Q: What does r2SCAN+rVV10 give for LiZrGa2 [P4/mmm]?
A: The mass density is 5.98 g/cm³, the decomposition energy ΔE$_{d}$ (compound minus competing phases) is 35 meV per atom, the E$_{coh}$ per atom is 3.94 eV per atom and the DOS at E$_{F}$ is 0.26 per eV per atom.

Q: What does r2SCAN+rVV10 give for tetragonal CaPd$_{2}$Ge$_{2}$ [#139]?
A: The mass density is 7.14 g/cm³, the decomposition energy ΔE$_{d}$ (compound minus competing phases) is -21 meV per atom, the E$_{coh}$ per atom is 4.58 eV per atom and the DOS at E$_{F}$ is 0.50 per eV per atom.

Q: What does r2SCAN+rVV10 give for monoclinic CdTeO$_{4}$ [#13]?
A: The mass density is 6.67 g/cm³, the decomposition energy ΔE$_{d}$ (compound minus competing phases) is -30 meV per atom and the E$_{coh}$ per atom is 3.78 eV per atom.

Task: estimate the PBE result for BaCu2Ga [R-3m].
Answer: mass density 6.02 g/cm³, decomposition energy ΔE$_{d}$ (compound minus competing phases) -24 meV per atom, E$_{coh}$ per atom 3.12 eV per atom and DOS at E$_{F}$ 0.49 per eV per atom

Q: What does r2SCAN give for rhombohedral Ba$_{2}$Rh$_{3}$In [#166]?
A: The mass density is 8.78 g/cm³, the E$_{coh}$ per atom is 4.13 eV per atom and the DOS at E$_{F}$ is 0.389 per eV per atom.

Task: estimate the r2SCAN+rVV10 result for Lu2HgS4 [Pnma].
Answer: mass density 6.85 g/cm³, decomposition energy ΔE$_{d}$ (compound minus competing phases) 34 meV per atom and E$_{coh}$ per atom 4.88 eV per atom

Task: estimate the r2SCAN result for hexagonal Ti$_{3}$V$_{2}$Sn$_{3}$ [#193].
Answer: mass density 6.85 g/cm³, E$_{coh}$ per atom 4.44 eV per atom and DOS at E$_{F}$ 0.49 per eV per atom

Q: What does r2SCAN+rVV10 give for hexagonal ZrBeSi [#194]?
A: The mass density is 4.91 g/cm³, the E$_{coh}$ per atom is 5.69 eV per atom and the DOS at E$_{F}$ is 0.136 per eV per atom.
Experimentally, ZrBeSi (P63/mmc) has a density of 4.95 g/cm³ (filled NiAs type, X-ray diffraction).

Q: What does r2SCAN+rVV10 give for Cs3Rh4Zn2As6 [I4/mmm]?
A: The mass density is 6.43 g/cm³, the decomposition energy ΔE$_{d}$ (compound minus competing phases) is 0 meV per atom, the E$_{coh}$ per atom is 3.80 eV per atom and the DOS at E$_{F}$ is 0.23 per eV per atom.

Task: estimate the PBEsol result for LiTb3MgNi3 [Cm].
Answer: mass density 7.13 g/cm³ and DOS at E$_{F}$ 0.75 per eV per atom

Q: What does r2SCAN give for tetragonal GdNi$_{4}$As$_{2}$ [#136]?
A: The mass density is 9.17 g/cm³, the decomposition energy ΔE$_{d}$ (compound minus competing phases) is 11 meV per atom, the E$_{coh}$ per atom is 4.68 eV per atom and the DOS at E$_{F}$ is 0.73 per eV per atom.

Q: What does r2SCAN give for monoclinic Rb$_{3}$GaTe$_{3}$ [#12]?
A: The mass density is 3.85 g/cm³, the decomposition energy ΔE$_{d}$ (compound minus competing phases) is 6 meV per atom and the E$_{coh}$ per atom is 2.76 eV per atom.

Q: What does r2SCAN+rVV10 give for YPd3S4 [Pm-3n]?
A: The mass density is 6.07 g/cm³, the decomposition energy ΔE$_{d}$ (compound minus competing phases) is 3 meV per atom, the E$_{coh}$ per atom is 4.80 eV per atom and the DOS at E$_{F}$ is 0.43 per eV per atom.

Task: estimate the r2SCAN+rVV10 result for α-La$_{2}$S$_{3}$.
Answer: mass density 4.98 g/cm³, decomposition energy ΔE$_{d}$ (compound minus competing phases) -77 meV per atom and E$_{coh}$ per atom 6.08 eV per atom
In experiments on it, the density is 4.9 g/cm³ (α, pycnometry). In experiments on La2S3 (phase not stated), the cohesive energy is 683.6 kcal/mol.

Task: estimate the r2SCAN result for monoclinic RbLiZnO$_{2}$ [#15].
Answer: mass density 4.67 g/cm³, decomposition energy ΔE$_{d}$ (compound minus competing phases) 34 meV per atom and E$_{coh}$ per atom 3.55 eV per atom

Task: estimate the r2SCAN result for zircon-type LuVO$_{4}$ [#141].
Answer: mass density 6.29 g/cm³, decomposition energy ΔE$_{d}$ (compound minus competing phases) -196 meV per atom and E$_{coh}$ per atom 6.64 eV per atom
In the lab, LuVO4 (I41/amd) shows a density of 6.23 g/cm³ (zircon type).

Task: estimate the r2SCAN result for KAcMo2O8 [I-4].
Answer: mass density 5.23 g/cm³, decomposition energy ΔE$_{d}$ (compound minus competing phases) -45 meV per atom and E$_{coh}$ per atom 5.84 eV per atom

Task: estimate the r2SCAN result for Cd4B6O12Te [I-43m].
Answer: mass density 5.29 g/cm³, decomposition energy ΔE$_{d}$ (compound minus competing phases) 61 meV per atom and E$_{coh}$ per atom 5.43 eV per atom

Q: What does r2SCAN give for BaAcAl6 [Pmma]?
A: The mass density is 4.34 g/cm³, the decomposition energy ΔE$_{d}$ (compound minus competing phases) is 15 meV per atom, the E$_{coh}$ per atom is 3.73 eV per atom and the DOS at E$_{F}$ is 0.37 per eV per atom.

Task: estimate the r2SCAN+rVV10 result for monoclinic SnP$_{2}$O$_{6}$ [#5].
Answer: mass density 3.74 g/cm³, decomposition energy ΔE$_{d}$ (compound minus competing phases) 21 meV per atom and E$_{coh}$ per atom 5.23 eV per atom
Experiment gives SnP2O6 (amorphous) a density of 3.38 g/cm³ (296 K).

Task: estimate the r2SCAN result for Ni2RuZnGa2 [P4/mmm].
Answer: mass density 9.47 g/cm³, decomposition energy ΔE$_{d}$ (compound minus competing phases) 20 meV per atom, E$_{coh}$ per atom 4.13 eV per atom and DOS at E$_{F}$ 0.35 per eV per atom

Q: What does r2SCAN+rVV10 give for tetragonal GeNbS [#129]?
A: The mass density is 6.74 g/cm³, the decomposition energy ΔE$_{d}$ (compound minus competing phases) is 217 meV per atom, the E$_{coh}$ per atom is 5.30 eV per atom and the DOS at E$_{F}$ is 0.54 per eV per atom.

Q: What does r2SCAN give for antiperovskite SrPt$_{3}$P?
A: The mass density is 12.68 g/cm³, the decomposition energy ΔE$_{d}$ (compound minus competing phases) is -31 meV per atom, the E$_{coh}$ per atom is 5.38 eV per atom and the DOS at E$_{F}$ is 0.44 per eV per atom.

Task: estimate the r2SCAN result for tetragonal BaPt$_{2}$B$_{2}$C [#139].
Answer: mass density 10.91 g/cm³, E$_{coh}$ per atom 6.01 eV per atom and DOS at E$_{F}$ 0.14 per eV per atom

Task: estimate the r2SCAN result for Ba(N3)2 [P21/m].
Answer: mass density 3.23 g/cm³, decomposition energy ΔE$_{d}$ (compound minus competing phases) 61 meV per atom and E$_{coh}$ per atom 4.63 eV per atom
Experimentally, it has a density of 3.22 g/cm³.

Q: What does r2SCAN+rVV10 give for PdHf2S6 [P-3m1]?
A: The mass density is 5.73 g/cm³, the decomposition energy ΔE$_{d}$ (compound minus competing phases) is 48 meV per atom and the E$_{coh}$ per atom is 5.31 eV per atom.

Q: What does r2SCAN give for rhombohedral Pb$_{5}$Sn$_{4}$Te$_{10}$ [#166]?
A: The mass density is 7.14 g/cm³, the E$_{coh}$ per atom is 2.97 eV per atom and the DOS at E$_{F}$ is 0.533 per eV per atom.

Q: What does r2SCAN+rVV10 give for trigonal ThCu$_{2}$Sb$_{2}$ [#164]?
A: The mass density is 8.62 g/cm³, the E$_{coh}$ per atom is 4.51 eV per atom and the DOS at E$_{F}$ is 0.10 per eV per atom.

Task: estimate the r2SCAN result for trigonal Li$_{2}$PtF$_{6}$ [#162].
Answer: mass density 5.77 g/cm³, decomposition energy ΔE$_{d}$ (compound minus competing phases) 12 meV per atom and E$_{coh}$ per atom 3.91 eV per atom
When Li2PtF6 (Na2SnF6 type, P21/c) is measured, the density is 5.41 g/cm³ (X-ray).

Task: estimate the r2SCAN result for ZrOsP [P-62m].
Answer: mass density 11.27 g/cm³, decomposition energy ΔE$_{d}$ (compound minus competing phases) 26 meV per atom, E$_{coh}$ per atom 6.74 eV per atom and DOS at E$_{F}$ 0.67 per eV per atom

Q: What does r2SCAN+rVV10 give for monoclinic KLaSiSe$_{4}$ [#4]?
A: The mass density is 4.31 g/cm³, the decomposition energy ΔE$_{d}$ (compound minus competing phases) is -43 meV per atom and the E$_{coh}$ per atom is 4.47 eV per atom.

Task: estimate the LDA result for rhombohedral Mg$_{2}$ScSbO$_{6}$ [#146].
Answer: mass density 4.85 g/cm³